Compound & Case & Method & Remark & Lowest segregation energy, referenced to a substitutional site in bulk Ru (negative values favour segregation) [eV] \\
\hline
Ta at the Σ7 (0001) twist GB in hcp Ru & one solute atom per 1.33 nm² & DFT (PBEsol) & the same calculation in r2SCAN missed its lab check & -0.35 \\